Calculated properties

Formula	Space group	Case	Functional	Remark	Energy of substitution [eV]
MoN	#159	As-on-Mo substitution (As_{Mo}) (site 1 of 2), 1 in every 24 substituted	r²SCAN	-	4.69
RuNiGaAl	#47	Si-on-Al substitution (Si_{Al}), 1 in every 8 substituted	rev-vdW-DF2	doubtful: it includes the strain energy of another functional's geometry	0.64
GeAs₂Te₄	#166	Sc-on-Te substitution (Sc_{Te}) (3-fold site), 1 in every 16 substituted	r2SCAN+rVV10	doubtful	-1.79
open-framework Si (Si24)	-	substitutional Ti impurity (Ti_{Si}) (site 3 of 3), 1 in every 36 substituted	HSE06	-	2.11
α-Zn₃V₂O₈	-	Ir-on-Zn substitution (Ir_{Zn}) (site 2 of 2), 1 in every 6 substituted	r2SCAN+D3(BJ)-ATM	-	3.77
β-MoB2	R-3m	Sc substituting for Mo, 1 in 8	r²SCAN	-	-0.70
Nb2CoSi2	C2/m	Pt substituting for Co, 1 in 6	r²SCAN	-	-0.11
LiNbO3-type ZnGeO3	R3c	Rh substituting for Zn, 1 in 8	r²SCAN	-	3.80
PdSnF6	P-31c	In substituting for Pd, 1 in 6	r²SCAN	-	-5.80
Li2TlBiCl6	R-3	Mg substituting for Li, 1 in 6	HSE06	-	0.51
LaYAgAl	#99	Pb-on-Al substitution (Pb_{Al}), 1 in every 8 substituted	PBEsol	-	-0.31
kesterite-type Cu₂ZnGeS₄	-	Be-on-Zn substitution (Be_{Zn}), 1 in every 4 substituted	r²SCAN	-	-0.35
Sr₃Ag₃Zn₈	#12	Ga-on-Zn substitution (Ga_{Zn}) (5-fold site), 1 in every 16 substituted	PBEsol	-	-0.40
InGa₂P₂As	#156	C-on-As substitution (C_{As}) (site 2 of 2), 1 in every 6 substituted	GAM	doubtful	3.33
hexagonal ZnSe	-	Ge-on-Zn substitution (Ge_{Zn}), 1 in every 18 substituted	PBEsol	-	1.87
ordered RhNiAs₀.₅P₀.₅	#99	Bi-on-As substitution (Bi_{As}), 1 in every 4 substituted	r²SCAN	-	2.24